DFT results

Within LDA against the same mixture, tetragonal Sr$_2$ZrTiO$_6$ (I4/m) (compare: mixture) is found to have an energy in LDA above the mixture of its competing phases of 14 meV per atom.
Within LDA against the same mixture, rhombohedral ZnPdF$_6$ (R-3) (compare: mixture) is found to have an energy in LDA above the mixture of its competing phases of -79 meV per atom.
Within LDA against the same mixture, Cd(OH)Cl·4H2O (P1) (compare: mixture) is found to have an energy in LDA above the mixture of its competing phases of 41 meV per atom.
Within LDA against the same mixture, monoclinic Mg$_2$Ru$_5$Sn$_3$ (C2/m) (compare: mixture) is found to have an energy in LDA above the mixture of its competing phases of 27 meV per atom.
Within LDA against the same mixture, cubic MnNiSn (F-43m) (compare: mixture) is found to have an energy in LDA above the mixture of its competing phases of 120 meV per atom.
Within LDA against the same mixture, B2 NiAl (Pm-3m) (compare: mixture) is found to have an energy in LDA above the mixture of its competing phases of -53 meV per atom.
orthorhombic ZrTi$_2$Si$_6$ (Cmcm) (compare: mixture) was studied in LDA against the same mixture, where its energy in LDA above the mixture of its competing phases equals 15 meV per atom.
tetragonal NaBa$_2$CuO$_4$ (I4/mmm) (compare: mixture) was studied in LDA against the same mixture, where its energy in LDA above the mixture of its competing phases equals -33 meV per atom.
Within LDA against the same mixture, Zn(OH)2·2H2O (C2) (compare: mixture) is found to have an energy in LDA above the mixture of its competing phases of 28 meV per atom.
Within LDA against the same mixture, rhombohedral Ti$_2$B$_2$C (R-3m) (compare: mixture) is found to have an energy in LDA above the mixture of its competing phases of 0.0 meV per atom.
Within LDA against the same mixture, cubic KMoO$_3$ (Pm-3m) (compare: mixture) is found to have an energy in LDA above the mixture of its competing phases of -99 meV per atom.
Within LDA against the same mixture, hexagonal PdCuSn (P6$_3$/mmc) (compare: mixture) is found to have an energy in LDA above the mixture of its competing phases of 175 meV per atom.
Within LDA against the same mixture, Cd2Pt2O7 (Fd-3m) (compare: mixture) is found to have an energy in LDA above the mixture of its competing phases of -49 meV per atom.
Within LDA against the same mixture, tetragonal CsMnTe$_2$ (I-4m2) (compare: mixture) is found to have an energy in LDA above the mixture of its competing phases of 147 meV per atom.
tetragonal LaY$_2$Ge$_6$ (P-4m2) (compare: mixture) was studied in LDA against the same mixture, where its energy in LDA above the mixture of its competing phases equals 27 meV per atom.
Within LDA against the same mixture, sudburyite (PdSb) (P6$_3$/mmc) (compare: mixture) is found to have an energy in LDA above the mixture of its competing phases of -37 meV per atom.